DFT results

With GGA-PBE, we obtain for cubic Zr-Co compound ZrCo2 (space group Fd-3m, cubic) (under biaxial strain of +0.5% in the (001) plane) an electronic density of states near the Fermi level (within about 0.2 eV) of 1.250 states/eV per atom.
Calculations on hexagonal CrPI (space group P-6m2, hexagonal) with rev-vdW-DF2 yield an electronic density of states near the Fermi level (within about 0.2 eV) of 0.625 states/eV per atom, a spin polarization around the Fermi energy of 58.29 % and a highest spin magnetic moment among all atomic sites of 3.573 μB.
Calculations on tetragonal Ba2BiTaO6 (barium bismuth tantalum oxide) (space group P4/mmm, tetragonal) with GGA-PBEsol yield an electronic density of states near the Fermi level (within about 0.2 eV) of 0.097 states/eV per atom.
With vdW-DF2, we obtain for tetragonal Cu-Pt compound CuPt (space group P4/mmm, tetragonal) (at 6 GPa) (remark: doubtful) an electronic density of states near the Fermi level (within about 0.2 eV) of 0.815 states/eV per atom.
Calculations on orthorhombic ordered TaAs0.5P0.5 (space group Imm2, orthorhombic) (uniaxially strained by -0.5% along [010]) with RPBE yield an electronic density of states near the Fermi level (within about 0.2 eV) of 0.136 states/eV per atom.
With PW91, we obtain for orthorhombic ScTiN2 (scandium titanium nitride) (space group Pmmn, orthorhombic) an electronic density of states near the Fermi level (within about 0.2 eV) of 0.303 states/eV per atom.
Calculations on tetragonal Cr2FeRuN (chromium iron ruthenium nitride) (space group P4/mmm, tetragonal) with r2SCAN+rVV10 yield an electronic density of states near the Fermi level (within about 0.2 eV) of 1.108 states/eV per atom.
With r²SCAN, we obtain for cubic Sc3GaB (scandium gallium boride) (space group Pm-3m, cubic) (at 6 GPa) an electronic density of states near the Fermi level (within about 0.2 eV) of 0.984 states/eV per atom.
Calculations on rhombohedral AlRuN2 (aluminum ruthenium nitride) (space group R-3m, rhombohedral) with GGA-PBE yield an electronic density of states near the Fermi level (within about 0.2 eV) of 0.619 states/eV per atom and a mean Fermi speed of 2.817 10⁵ m/s.
With LDA (VWN), we obtain for tetragonal CeAg2Ge2 (cerium silver germanide) (space group I4/mmm, tetragonal) (using the CeNi2Ge2 cell parameters) (remark: doubtful) an electronic density of states near the Fermi level (within about 0.2 eV) of 0.963 states/eV per atom.
Calculations on rhombohedral Mo2As2O (space group R-3m, rhombohedral) with r²SCAN yield an electronic density of states near the Fermi level (within about 0.2 eV) of 0.663 states/eV per atom.
With r²SCAN, we obtain for rhombohedral NbGe2Sb (space group R3m, rhombohedral) (using the VGe2Sb cell parameters) an electronic density of states near the Fermi level (within about 0.2 eV) of 0.497 states/eV per atom and a mean Fermi speed of 3.670 10⁵ m/s.